First-principles data

1. α-cristobalite SiO2(101) with 4.9 single silanols per nm², reaction Hf-O-H* + LaCp3 → Hf-O-La(C5H5)2* + CpH (next cycle's ligand exchange; following O-H* + HfCl4 → O-HfCl3* + HCl and then O-HfCl3* + H2O → O-HfCl2(OH)* + HCl and then O-HfCl2(OH)* + H2O → O-HfCl(OH)2* + HCl and then O-HfCl(OH)2* + H2O → O-Hf(OH)3* + HCl; the grafted Hf is bonded to one O and one OH of the surface), 1.63 nm² cell: HSE06-D3(BJ)//r2SCAN+rVV10 (remark: r2SCAN+rVV10 missed its lab check on barriers) activation energy from the adsorbed state 0.80 eV, transition-state energy relative to the separated reactants -0.73 eV, activation energy of the reverse reaction starting from the adsorbed products 0.60 eV, effective energy barrier including the desorption step (largest climb from any state to any later state) 1.16 eV
2. Si(111), with one H on each top Si atom, etch step (*Si)3Si• + CHF3(g) → (*Si)3SiF + CHF2(g) (the dangling bond taking F from CHF3), 1.15 nm² cell: HSE06-D3(BJ)//r2SCAN+rVV10 with a CCSD(T) cluster correction (remark: this method missed its lab check on barriers; semilocal DFT tends to lower or remove radicals' barriers) activation energy from the adsorbed state 1.69 eV, transition-state energy relative to the separated reactants 1.56 eV, reverse barrier height measured from the adsorbed product state 1.98 eV, overall E$_{a}$ (max. rise from any state to a later one, incl. desorption) 1.69 eV